Computed values

crystal, space group, system, theory, remark, volume per atom [Å^3/atom]
Cu5Al6, Immm, -, r2SCAN+rVV10, -, 13.5
Ca2Al2Se5, P-3m1, -, PET-MAD-S 1.6+D3(BJ) (machine-learned potential), -, 25.6
Fe5Al3, Cmmm, +0.75% uniaxial strain along [001], r2SCAN, doubtful: it relaxed to a cell whose proportions differ from the given one's by over 8%, 12.6
RbBrF, I4/mmm, -, HSE06, -, 27.6
USSe, Pnma, -, rVV10, -, 22.7
Ba4SbTe2I, I4/mmm, -, LAK, -, 46.4
PbCoS2, P4/nmm, spins alternating (100) planes, PBEsol, -, 18.5
TaPt7, C2/m, -, EAM (force field), -, 15.4
V4FeO4, I4/m, -, r2SCAN, -, 10.3
Zr5NbC5, C2/m, -, HSEsol, -, 13.4
Cr8Ir, I4/mmm, +1.5% uniaxial strain along [001], PBEsol, -, 11.6
CsKTi2O12I2, C2, +0.8% biaxial strain in the (001) plane, HSE06, -, 16.7
Ag7Al, Fm-3m, -, PBEsol, -, 16.5
NbMoSe4, Pm, -, rVV10, -, 21.9
LuNbO4, P2/c, -, MACE-MPA-0 (machine-learned potential), -, 12.1
Ag7Ni3, C2/m, -, EAM (force field), -, 15.5